Computed values

[r2SCAN+rVV10] lone Co adatom on the Pd-alloyed Cu(100) surface, with Pd in 25% of top-layer sites (remark: this method missed its lab check on metal adatoms; the added element's arrangement is assumed): adsorption energy from the free atom (negative if bound) = -3.432 eV